Calculated properties

Crystal, Symmetry, Case, Theory, Remark, Result
CsPO2F2, Pnma, holes, HSE06 with spin–orbit coupling, "The holes are so heavy that they may hop rather than move in bands, which the calculation assumes", Seebeck coefficient at 900 K (doping 1e+18 per cm³) 848 μV/K; Seebeck coefficient at 900 K (doping 1e+19 per cm³) 649 μV/K; Seebeck coefficient at 900 K (doping 1e+20 per cm³) 451 μV/K; Seebeck coefficient at 900 K (doping 1e+21 per cm³) 250 μV/K
CaMg2WN4, Pmn21, -, r²SCAN, -, highest polar longitudinal frequency 930 cm-1